Calculated properties

compound; space group; system; functional; remark; result; measured
Li2CoInO4; P2/c; -; r2SCAN+U; -; heat of formation -1.81 eV atom⁻¹; -
Ti8FeRh3; P4/mmm, No. 123; -; r2SCAN; the magnetic order is undecided; "highest magnetic moment on any atom 0.90 μB; net magnetization 0.01 T; modulus of the electron spin polarization P(EF) 6 %; energetic preference for ferromagnetism over the lowest-lying alternative ordering 0.0 meV per magnetic atom"; -
sodalite-type Ca4Al6O13; -; -; r2SCAN; -; heat of formation -3.28 eV atom⁻¹; -
NiGeTe; R-3m, No. 166; -; r2SCAN+rVV10; -; computed energy band gap 0.00 eV; -
La2Sb3; I-43d, No. 220; -; PBE; -; "theoretical density 6.29 g cm⁻³; energy relative to competing phases 197 meV/atom; E_coh per atom 4.15 eV atom⁻¹; density of states at the Fermi energy 0.15 per eV per atom"; -
MnCrO4; I41md, No. 109; -; r2SCAN+U; -; computed energy band gap 0.00 eV; -
Y2Ni2Sn; Immm; -; r2SCAN; -; bulk modulus B0 97 GPa; -
GdHO; R-3m; -; r2SCAN; -; "highest magnetic moment on any atom 6.85 μB; net magnetization 0.00 T; energetic preference for ferromagnetism over the lowest-lying alternative ordering -5 meV per magnetic atom"; -
AuOBr; P21/c, No. 14; -; r2SCAN+D4; -; "theoretical density 7.88 g cm⁻³; energy relative to competing phases 35 meV/atom"; -
PdSe6Cl2; P21/c; -; r2SCAN+rVV10; -; "theoretical density 4.64 g cm⁻³; energy relative to competing phases 7 meV/atom; E_coh per atom 2.86 eV atom⁻¹"; -
BeGaAsTe; Pca21, No. 29; -; r2SCAN; -; net magnetization 0.00 μB/atom; -
NbAuZn; P-6m2, No. 187; -; r2SCAN; -; net magnetization 0.00 μB/atom; -
Lu3PdAg2Al3; P-62m; -; r2SCAN; -; net magnetization 0.00 μB/atom; -
Ca2MnO3; Immm; -; r2SCAN+U; -; heat of formation -2.83 eV atom⁻¹; -
Mo3S7I4; R3; -; r2SCAN; -; heat of formation -0.51 eV atom⁻¹; -
ErRh2Si; Cmcm, No. 63; non-spin-polarized; PBE; -; bulk modulus B0 148 GPa; -
CsNiF4; P4/mmm, No. 123; -; r2SCAN linear response, Monte Carlo; -; T_N (linear response) 41 K; -
ordered Cs0.75Li0.25Pb; Cmcm, No. 63; -; HSE06; -; computed energy band gap 0.13 eV; -
BiCdO2Cl; Cmcm; -; r2SCAN; -; electronic part of the relative permittivity at the r²SCAN level 4.92; -
Ba2OI2; Ibam, No. 72; -; an optimally tuned hybrid (PBE-based, with a spin-orbit correction); -; min. direct gap minus Eg (optimally tuned hybrid DFT) 0.28 eV; -
Heusler Pd2ZrAl; -; -; PBE; -; "theoretical density 8.15 g cm⁻³; energy relative to competing phases 5 meV/atom; E_coh per atom 5.07 eV atom⁻¹; density of states at the Fermi energy 0.70 per eV per atom"; -
LaAg3F12; R-3; -; r2SCAN; -; "theoretical density 5.00 g cm⁻³; energy relative to competing phases 82 meV/atom"; -
ordered Zr1.5Ti0.5Ni; Fmm2, No. 42; -; r2SCAN; -; V/N 17.4 Å³/atom; -
LiAlS2; Pna21, No. 33; -; derived from G0W0 with the Bethe-Salpeter equation (from r2SCAN); -; computed absolute difference between the optical band gap and 5.2 eV 0.57 eV; -
Gd3Pd2Au7; P4/mmm, No. 123; -; r2SCAN; -; "theoretical density 14.39 g cm⁻³; E_coh per atom 4.28 eV atom⁻¹; density of states at the Fermi energy 0.451 per eV per atom"; -
PbPtO3; P63; -; HSE06; -; net magnetization 0.00 μB/atom; -
CaFe4Al8; I4/mmm, No. 139; -; r2SCAN; -; "theoretical density 4.13 g cm⁻³; energy relative to competing phases -28 meV/atom; E_coh per atom 4.11 eV atom⁻¹; density of states at the Fermi energy 0.45 per eV per atom"; -
rutile GeO2; P42/mnm; -; HSE06; -; "computed minimum direct band gap 3.82 eV; theoretical density 6.25 g cm⁻³"; band gap = 4.68 eV (rutile), density = 6.239 g/cm³ (tetragonal, 298 K)
YTe2; P4/nmm; -; r2SCAN; -; "theoretical density 6.48 g cm⁻³; energy relative to competing phases 71 meV/atom; E_coh per atom 4.23 eV atom⁻¹; density of states at the Fermi energy 0.16 per eV per atom"; -
Co4Cr16O39; Pmm2; -; r2SCAN; -; "theoretical density 5.04 g cm⁻³; energy relative to competing phases 42 meV/atom; E_coh per atom 5.11 eV atom⁻¹; density of states at the Fermi energy 0.18 per eV per atom"; -
GdRhF6; R-3, No. 148; -; r2SCAN; -; "theoretical density 5.21 g cm⁻³; energy relative to competing phases 80 meV/atom; E_coh per atom 4.87 eV atom⁻¹"; -
SrS2; I4/mcm, No. 140; -; DD-r2SCANH with spin-orbit coupling; -; smallest vertical gap relative to the band gap Eg, both from DD-r2SCANH 0.71 eV; -